We ran r²SCAN with HSE06 band edges on a native Si interstitial (Si_i) in HP2-SiS2 and found that its 0–0 transition energy for hole capture starting from charge state -1 is 2.94 eV, its lattice relaxation energy for hole capture by the -1 charge state is 0.82 eV, its mean phonon energy Eph for capture of a hole by the -1 charge state is 32 meV, its classical NMP hole-capture barrier (initial charge state -1) is 1.36 eV, its free-to-bound emission peak (radiative hole capture, initial q = -1) is 2.12 eV and its emission FWHM at room temperature for hole capture in charge state -1 is 0.51 eV.